Calculated properties

Crystal	Case	Functional	Remark	Result
V_O + H near the interface of a-HfO2 on a-In3GaZn2O8	0.1 Å deep in a-HfO2, measured from interface 1	HSE06	one site in one model; the passivant doesn't stay bonded at the defect; this method missed its lab check	isotropic In-115 hyperfine coupling constant of the atom with the largest spin density, charge state +2 5693.5 MHz
near-interface oxygen vacancy in a-Al2O3/a-InGaZn4O7	at a depth of 0.2 Å in amorphous InGaZn4O7 from interface 2, with 1 Al, 1 In and 1 Zn nearest neighbors	HSE06	one site in one model; this method missed its lab check	isotropic In-115 hyperfine coupling constant of the atom with the largest spin density, charge state +1 3659.6 MHz
near-interface oxygen vacancy in a-HfO2/a-InGaZnO4	at a depth of 0.7 Å in amorphous InGaZnO4 from interface 1, with 1 Hf, 1 In and 1 Zn nearest neighbors	HSE06	one site in one model; this method missed its lab check	isotropic In-115 hyperfine coupling constant of the atom with the largest spin density, charge state +1 3367.6 MHz